Task: estimate the PET-OMAD-S (machine-learned potential) result for ZnLu2S4 (Fd-3m, No. 227).
Answer: bulk modulus 74 GPa